DFT results

H5NCl2 [Imm2], shear strain of +1.8% between the [010] and [001] directions
functional: HLE17
theoretical smallest direct gap: 6.822 eV

lithium bismuthate [R3c]
functional: MACE-MPA-0 (machine-learned potential)
lowest zone-center optical phonon frequency (negative if imaginary): 114.4 cm^-1

BaCuMnTe3 [P21/m], cell parameters taken from BaCuMnSe3
functional: HSE
remark: doubtful: the run may have ended in a false, metastable or unconverged electronic or spin state
net magnetic moment μ: 0.33 μB per atom

PtSeTe [P3m1]
functional: rev-vdW-DF2
cell length a: 3.947 Å
unit-cell edge length c: 5.043 Å
mass per unit volume: 9.804 g/cc
mean distance to the closest neighbouring atom: 2.627 Å